Computed values

optB88-vdW//r2SCAN+rVV10 gives the reaction Ru(EtCp)(NC4H4) → C11H12NRu* + H* (by C-H scission, on the surface's metal atoms; Ru(EtCp)(NC4H4) = (ethylcyclopentadienyl)(pyrrolyl)ruthenium) at a full inhibitor layer of acetylacetone (enol) (bound by Hacac → C5H7O2* + ½ H2; 3.4 per nm²) on clean TiN(100) surface (cell footprint 1.78 nm²) (remark: not checked against measurements; from a constrained structure, not a true saddle; its electronic state is in doubt) a barrier height measured from the adsorbed state of 5.04 eV.
transition-state theory on rev-vdW-DF2//r2SCAN+rVV10 gives trihydrido(trimethylamine)aluminium adsorbed on a full inhibitor layer of (dimethylamino)trimethylsilane (bound by SiMe3(NMe2) + H* → SiC3H9* + C2H7N; 2.8 per nm²), less one molecule per cell, on non-crystalline SiO2 with 4.1 surface OH groups per square nanometer (1.45 nm² surface unit cell, gas-phase pressure of 10 Pa) (remark: not checked against measurements; one patch of a glass that a learned potential made; the slab has a lower form; with estimated vibrations) a log10(equilibrium coverage) of the molecularly adsorbed species at 250 °C, as a fraction of sites and with reactions neglected of -7.4.
transition-state theory on rev-vdW-DF2//r2SCAN+rVV10 gives the reaction O-H* + Hf(OiPr)4 → O-Hf(OiPr)3* + iPrOH (Hf(OiPr)4 = tetraisopropoxohafnium) at a full inhibitor layer of aniline (bound by aniline + OH* → C6H6N* + H2O; 4.2 per nm²), less one molecule per cell, on non-crystalline HfO2 with 6.7 surface OH groups per square nanometer (1.19 nm² surface unit cell, gas-phase pressure of 10 Pa) (remark: not checked against measurements; crowded by its periodic images; from a constrained structure, not a true saddle; one patch of a glass that a learned potential made; the true top may be higher; with estimated vibrations) a log10 of the first-order rate constant for reaction of the adsorbed species, in s⁻¹, at 250 °C of 1.1.